Simulation summary

| Formula | Symmetry | Method | Remark | ΔE_mix vs. P3m1 IrSCl and P3m1 IrOCl [meV/atom] |
|---|---|---|---|---|
| Ir2SOCl2 | Pm | N12 | doubtful: it includes the strain energy of another functional's geometry | -2.775 |